With r2SCAN ΔSCF on r2SCAN+rVV10 geometries, we obtain for a C atom (bonded to O and 3 C) of intact adsorbed tBuOH on uncovered (111) face of iridium (coverage 0.98 × 10¹⁴ cm⁻²) (remark: its lab check passed, but had no case like this) a C 1s binding energy (referenced to the Fermi level, calibrated to one measured line) of 286.44 eV. With ωB97M-V//r2SCAN+rVV10, we obtain for the reaction H2S → SH* + H* (dissociative adsorption) on GaN(10-10) surface without adsorbates (lateral cell area of 0.99 nm²) (remark: not checked against measurements) an energy of the product relative to the separated reactants of -2.88 eV. With DLPNO-CCSD(T)/CBS//B3LYP-D4 plus ωB97M-V/SMD solvation with no outer waters, we obtain for the half-cell reaction [Sn(HPO4)(OH)3(H2O)2]⁻ + 2 H⁺ + 2 e⁻ ⇌ [Sn(HPO4)(OH)(H2O)]⁻ + 3 H2O (aqueous) (ligand, in any protonation state: phosphate) (remark: the same calculation in ωB97M-V/SMD missed its lab check; the method's mean absolute error on like measurements is 0.29 V) a standard reduction potential vs. SHE of 0.30 V. With r2SCAN+rVV10, we obtain for t-phase Hf0.5Zr0.5O2 (P42/nmc) with 3.12% Zn (cation-site basis) and 1.56% compensating O vacancies (O-site basis) (-2% biaxial strain relative to the polar phase's (001) plane, lowest-energy orientation for this phase, one Zr16Hf15ZnO63 SQS cell) an average bond distance of Zn to its bonded neighbors of 1.966 Å. Calculations on 2H-MoSe2 (P63/mmc) substitutionally doped with vanadium to 6.7×10²⁰ cm⁻³ (4.17% of the molybdenum sites) (ordered uncharged dopants in a bulk layered crystal, r2SCAN+rVV10-optimized lattice of the undoped material, spin-orbit effects ignored) with r2SCAN on r2SCAN+rVV10 geometries (remark: not checked against measurements) yield a number of valence-band holes per acceptor of 1. Calculations on *Hf(NH2)F → *Hf(NH)F + *H on the Hf/N-terminated HfN(100) facet with harmonic transition-state theory on rev-vdW-DF2 (remark: this method missed its lab check on barriers; the barrier may be too low, as DFT didn't follow the whole path) yield a log10(kf/s⁻¹) at 200 °C of 5.2, a log10(kf/s⁻¹) at 300 °C of 6.6, a log10(kf/s⁻¹) at 400 °C of 7.5 and a log10 of the reverse rate coefficient in s⁻¹ per surface site at 300 °C, for unit coverages of the reacting species of 2.7. Calculations on a surface Co atom (bonded to H and 7 Si, and to C of the adsorbate; 0.4 Å below the adsorbate-free surface's top heavy atom) beside intact adsorbed NiCp2 on uncovered (111) face of CoSi2 with a terminal silicon–cobalt–silicon trilayer (coverage 0.91 × 10¹⁴ cm⁻²) with RPBE ΔSCF on r2SCAN+rVV10 geometries (remark: its lab check passed, but had no case like this; partly dissociated, with a bond stretched by over 18%) yield a XPS chemical shift of Co 2p3/2 from the substrate component of -0.10 eV. Calculations on Ni(N,N,N',N'-tetramethylethylenediamine)Cl2* + Al(CH3)2* → Ni(N,N,N',N'-tetramethylethylenediamine)Cl* + Al(CH3)2Cl* on Al-terminated Ni2Al3(10-11) (tmeda: tetramethylethylenediamine) with harmonic transition-state theory on optB88-vdW//rev-vdW-DF2 (remark: the same calculation in rev-vdW-DF2 missed its lab check on barriers; a lower path, on which other bonds change too, may exist; a much lower path may exist) yield a log10 of the forward rate coefficient in s⁻¹ per surface site at 200 °C, for unit coverages of the reactants of -1.1, a log10 of the forward rate coefficient in s⁻¹ per surface site at 300 °C, for unit coverages of the reactants of 1.4, a log10 of the forward rate coefficient in s⁻¹ per surface site at 400 °C, for unit coverages of the reactants of 3.1 and a log10 of the reverse rate coefficient in s⁻¹ per surface site at 300 °C, for unit coverages of the reacting species of -3.4.